Computed values

Rb2WF7 (Pmn2_1, no. 31) by r2SCAN+U → electron density of states mass 19 m_e, effective density of conduction states at 300 K 2.1e+21 per cm³, distance to the next conduction band of its spin 0.00 eV, distance to the conduction bottom of the other spin 0.55 eV, hole mass 26 m_e, hole density of states mass 12 m_e
Rb3Al2P3 (P2_1/m, no. 11) by r2SCAN+rVV10 → electron density of states mass 0.70 m_e, effective density of conduction states at 300 K 1.5e+19 per cm³, distance to the next conduction band 0.32 eV, hole mass 1.6 m_e, hole density of states mass 2.9 m_e, effective density of valence states at 300 K 1.2e+20 per cm³
DyHI2 (R3m, no. 160) by r2SCAN+rVV10 → electron density of states mass 3.8 m_e, effective density of conduction states at 300 K 1.9e+20 per cm³, distance to the next conduction band 0.59 eV, hole mass 1.1 m_e, hole density of states mass 1.8 m_e, effective density of valence states at 300 K 6e+19 per cm³
Na2TbPuTe4 (P2/m, no. 10) by r2SCAN+rVV10 → electron density of states mass 12 m_e, effective density of conduction states at 300 K 9.9e+20 per cm³, distance to the next conduction band of its spin 0.01 eV, hole mass 0.58 m_e, hole density of states mass 0.71 m_e, effective density of valence states at 300 K 1.5e+19 per cm³